Calculated properties

trirutile LiFe$_2$F$_6$ (space group P4$_2$nm, tetragonal) by r2SCAN+U -> mean on site force constant (Li) 46 N/m, mean on site force constant (Fe) 261 N/m, mean on site force constant (F) 116 N/m
FeIn(BO$_3$)$_2$ (space group R-3, rhombohedral) by r2SCAN+U -> mean on site force constant (Fe) 243 N/m, mean on site force constant (In) 250 N/m, mean on site force constant (B) 611 N/m, mean on site force constant (O) 336 N/m
Ba$_2$HOBr (space group P3m1, trigonal) by r2SCAN+rVV10 -> mean on site force constant (Ba) 99 N/m, mean on site force constant (O) 78 N/m, mean on site force constant (H) 42 N/m, mean on site force constant (Br) 40 N/m
β-LiFePO$_4$ by r2SCAN+U -> mean on site force constant (Li) 61 N/m, mean on site force constant (Fe) 161 N/m, mean on site force constant (P) 1005 N/m, mean on site force constant (O) 331 N/m
Ca$_2$SnMoO$_6$ (space group P2$_1$/c, monoclinic) by r2SCAN -> mean on site force constant (Ca) 123 N/m, mean on site force constant (Sn) 411 N/m, mean on site force constant (Mo) 427 N/m, mean on site force constant (O) 183 N/m
CsLuW2O8 (space group P2/c) by r2SCAN -> mean on site force constant (Cs) 33 N/m, mean on site force constant (Lu) 222 N/m, mean on site force constant (W) 862 N/m, mean on site force constant (O) 265 N/m
P2Se (space group P21/m) by r2SCAN+rVV10 -> mean on site force constant (P) 175 N/m, mean on site force constant (Se) 121 N/m
Cu$_2$PdO$_4$ (space group P-1, triclinic) by r2SCAN -> mean on site force constant (Cu) 199 N/m, mean on site force constant (Pd) 467 N/m, mean on site force constant (O) 194 N/m